Simulation summary

hexagonal NiSe (10-10), 6.3 Å slab by MACE-MPA-0 (machine-learned potential) → surface energy per unit area 0.46 J/m²
Mn2Fe2Ni3Pt9 intermetallic (space group I4/mmm, no. 139) by PET-OMat-S (machine-learned potential) → Hill shear modulus 87.41 GPa, Young's modulus E in the Hill approximation 221.6 GPa, ω_max(Γ) of the simulation cell 240.6 cm-1, mixing enthalpy with respect to P4/mmm MnFeNi6 and P4/mmm MnFePt6 -31.08 meV/atom
scandium chloride (ScCl3) (space group R-3, no. 148), freestanding sheet, 1-layer by LDA → electron affinity χ 4.60 eV
Bi2AlGaO6 (space group R3) by HSE06 → theoretical electronic band gap 4.21 eV
Si4CSn3 (space group Pm, no. 6) by AM05 → V/N 23.1 Å^3/atom
WNb intermetallic (space group Cmmm, no. 65), (100) facet, 11.2 Å slab by LDA → work function Φ 4.20 eV
indium gallium zinc oxide (InGaZnO4) (space group R3m, no. 160), (11-20) facet, 5.0 Å slab by PBEsol (remark: doubtful: the cells may differ in a second way, such as a distortion that only some of them made, so their differences needn't come from the stated change) → electron affinity χ 4.74 eV
hcp Cd (space group P63/mmc), (10-10) surface, 5.1 Å film by RPBE+D3 → work function Φ 3.82 eV [measured: Cd (hexagonal close-packed, P63/mmc): work function 4.07 eV (photoelectric)]
ordered WTaS1.5Se2.5 (space group P3m1, no. 156) by rVV10 → V/N 21.1 Å^3/atom
Cu2Al3, (010) film, about 9 Å thick ({331} on the underlying cubic axes), with In for the outermost Al by optB88-vdW → electronic density of states near the Fermi level (within about 0.2 eV) 0.371 states/eV per atom
hafnium tantalum telluride (HfTaTe4) (space group P2/m, no. 10), freestanding sheet, layer count 4 by r2SCAN+D3(BJ) → electronic density of states near the Fermi level (within about 0.2 eV) 0.470 states/eV per atom
wolframite-type ScTaO4 (001), 7.7 Å slab by RPBE → ionization energy 6.18 eV
Hf3S5Se (space group R3, no. 146), freestanding sheet, layer count 2 by r2SCAN → directionally averaged hole effective mass (harmonic mean) 0.267 m0
Al4N3P (space group P3m1, no. 156) by LDA → V/N 12.2 Å^3/atom
Sr2Au2PBi (space group Amm2, no. 38) by PBE → theoretical electronic band gap 0.00 eV
Ti5MoN6 (space group C2/m) by PET-OMat-S (machine-learned potential) → V/N 9.7 Å^3/atom
lanthanum telluride (LaTe3) (space group Cmcm, no. 63), freestanding sheet, 1-layer by vdW-DF-C09 (remark: doubtful) → cleavage energy Ecl 0.57 J/m²
NiAl2 intermetallic (space group P-3m1, no. 164), Cd_Al center, 5.56% Cd substitution by r2SCAN → electronic density of states near the Fermi level (within about 0.4 eV) 0.412 states/eV per atom
β-HgS (110) (space group F-43m, no. 216), 12.5 Å slab by PBE (remark: doubtful: it includes the strain energy of another functional's geometry) → surface energy per unit area 0.17 J/m²
ThCd2 intermetallic, (11-20)-oriented film, thickness ~8 Å, Y replacing the outermost Th atoms by PBEsol → mean distance to the closest neighbouring atom 3.028 angstrom, distance between the outermost atomic planes 5.143 angstrom, distance from a substituent to the closest unsubstituted atom of the slab 3.202 angstrom
CoCuGeSi (space group Pmn21, no. 31) by WC → theoretical electronic band gap 0.00 eV
ordered Mg0.5Zn0.5O (space group Cmmm, no. 65) by rigid-ion Morse (force field) → V/N 12.4 Å^3/atom
Au2In3Sn intermetallic (space group R3m, no. 160), (11-20) facet, 7.0 Å slab by PET-OMAD-S (machine-learned potential) → surface energy per unit area 0.64 J/m²
rutile VO2 (space group P42/mnm), Bi substituting for V, under +2.4% of biaxial strain in the (001) plane, 25% Bi by r2SCAN → electronic density of states near the Fermi level (within about 0.4 eV) 0.317 states/eV per atom, spin polarization near the Fermi level 81.29 %, net magnetic moment of the simulation cell (spin only) 2.107 μ_B, maximum local spin moment 0.973 μ_B
ordered In0.5Ga0.5P (space group Pmn21, no. 31) by PBE → theoretical direct band gap 1.062 eV [measured: In0.5Ga0.5P (alloy, F-43m): band gap 1.9 eV (298 K, direct, disordered, lattice-matched to GaAs, spectroscopic ellipsometry)]
HfSnS3Se (space group P3m1), As substituting for Se, 1 in 4 by PBE → theoretical HOMO-LUMO energy gap ΔEHL 0.000 eV
GeSe2 (100) (space group Fdd2, no. 43), 6.9 Å slab by PET-OMat-S (machine-learned potential) → surface energy per unit area 0.27 J/m²
ordered Si2.5Ge0.5SnC (space group Imm2, no. 44) by PBE (remark: doubtful) → electronic density of states near the Fermi level (within about 0.4 eV) 0.223 states/eV per atom
cesium platinum carbide (Cs2PtC2) (space group P-3m1, no. 164), (11-20) facet, 5.8 Å slab by LAK → electron affinity χ 0.41 eV
cubic spinel CdIn2O4, V_Cd^{0} center, 28-atom supercell, elemental reference states by MACE-MPA-0 (machine-learned potential) → ΔEf 4.69 eV
In4AlN5 (space group C2/m), (110) surface, 9.1 Å film by PBE+D3(BJ) → theoretical electronic band gap 0.00 eV
ordered Mg0.125Cd0.375Zn0.5O (space group Cm, no. 8), Cu_Zn center (site 1 of 3), 25% Cu substitution by PBEsol → net magnetic moment of the simulation cell (spin only) 1 μ_B, maximum local spin moment 0.554 μ_B